Compound	Space group	System	Method	Result
Co₂CuAl₄	#166	-	WC	calculated band-gap energy 0.00 eV
Pd₅AuAgIn₅	#8	-0.5% biaxial strain in the (100) plane	DFT (r2SCAN)	distance from Pd to its farthest first-shell neighbor 2.865 angstrom; ε_⊥ (normal to the (100) plane) 0.412 %
TiB₁₂	#225	-	DFT (r2SCAN)	bulk modulus 231 GPa
ScLiHfSe₄	#74	-	hybrid DFT (HSE06)	calculated lowest direct bandgap 1.623 eV
Sb₃Cl₁₄Br	#87	on the lattice of P3Cl14Br	r2SCAN+rVV10	calculated band-gap energy 1.11 eV
NpCuSbO	#129	-	PBEsol+SOC	near-Fermi-level density of states (DOS, window half-width ≈ 0.2 eV) 1.448 states/eV per atom; maximum spin magnetic moment on a single atom 2.996 Bohr magnetons; maximum on-site orbital magnetic moment (absolute value) 2.282 Bohr magnetons
tungsten digermanide	#139	+1.2% biaxial strain in the (001) plane	DFT (r2SCAN)	ε_⊥ (normal to the (001) plane) -0.511 %
ZnCd₄Se₅	#82	-	hybrid DFT (HSE06)	calculated lowest direct bandgap 1.697 eV